DFT results

| Crystal | Space group | System | Method | Net moment [μB/atom] |
|---|---|---|---|---|
| VC2 | P6/mmm | on the lattice of VB2 | r²SCAN | 0.2 |
| tetragonal WCo$_2$Ag | P4/mmm, no. 123 | on the lattice of TaCo2Ag | PBE | 0.0 |
| tetragonal VAlN$_2$ | P$\bar{4}$m2, no. 115 | - | optB88-vdW | 0.5 |
| MoIrCo2 | P4/mmm | - | r²SCAN | 0.3 |
| Heusler TiNi$_2$Sn | - | on the lattice of ScNi2Sn | LDA | 0.0 |
| cubic VH$_2$ | Fm$\bar{3}$m, no. 225 | on the lattice of NbH2 | PBE | 0.5 |
| NiAl | P4/mmm | on the lattice of NiZn | PBE | 0.0 |
| rhombohedral Ni$_3$Ti$_2$S$_2$ | R$\bar{3}$m, no. 166 | on the lattice of Ni3Sn2S2 | PBE | 0.3 |
| MgCuO₂ | P-4m2 | - | SCAN | 0.3 |